DFT results

r2SCAN on HSE06 geometries gives a complex of a hydrogen interstitial defect and a nitrogen interstitial defect in monoclinic HfO₂ (charge -1, spin 1/2, about C1 symmetry, nucleus: Hf with 7 O at 2.05 to 2.33 Å and 1 N at 2.28 Å, 2.28 Å from the atom with the most spin) (remark: this charge is never the stable one; the isotropic part lacks core polarization) an isotropic component of the ¹⁷⁷Hf hyperfine tensor of -17.7 MHz and an axial part (A∥ − A_iso)/2 of the ¹⁷⁷Hf hyperfine tensor of 2.07 MHz.